w-AlN(0001) capacitor (Cr(111) electrodes, shorted, V = 0), 8 cation planes thick, bcc Cr strained to fit the film, abrupt single-domain model / r²SCAN+rVV10 (remark: not checked against measurements) / bulk value of the average out-of-plane cation–anion polar shift: 0.59 Å
wurtzite-type Al0.86Sc0.14N(0001) capacitor with N-terminated TaN(111) electrodes at zero bias, 8 cation planes thick, ordered alloy with zigzag chains of the rarer cation, rock-salt TaN strained to fit the film, abrupt single-domain model / r²SCAN+rVV10 (remark: not checked against measurements) / bulk value of the average out-of-plane cation–anion polar shift: 0.56 Å
wurtzite-type Al0.86Sc0.14N(0001) capacitor with N-terminated NbN(111) electrodes at zero bias, 8 cation planes thick, ordered alloy with zigzag chains of the rarer cation, rock-salt NbN strained to fit the film, single domain / r²SCAN+rVV10 (remark: not checked against measurements) / bulk value of the average out-of-plane cation–anion polar shift: 0.56 Å
a shorted capacitor of wurtzite Al0.75Y0.25N (0001) between Mo(110) electrodes, 8 cation planes thick, ordered alloy with zigzag chains of the rarer cation, bcc Mo strained to fit the film, single domain / r²SCAN+rVV10 (remark: not checked against measurements) / bulk value of the average out-of-plane cation–anion polar shift: 0.57 Å